With r2SCAN+rVV10 on rescaled r2SCAN geometries, we obtain for Br migration by the interstitial mechanism in CuAl2 in I4/mcm (remark: not checked against measurements; the small cell strains the interstitial, raising its energy; the small cell strains the saddle, raising its energy; the whole cell distorts at a saddle, so it may depend much on the cell's size; one hop wasn't confirmed by a DFT saddle, so a barrier may be higher) a migration barrier for diffusion along [001] (without zero-point energy) of 1.29 eV and a migration barrier for diffusion along [001] (with zero-point energy from r2SCAN) of 1.28 eV.
Calculations on O_i migration in hexagonal Ti5Si3 in No. 193 with r2SCAN+rVV10 on rescaled r2SCAN geometries (remark: not checked against measurements) yield a migration barrier for diffusion along [001] (without zero-point energy) of 2.66 eV and a migration barrier for diffusion along [001] (with zero-point energy from r2SCAN) of 2.66 eV.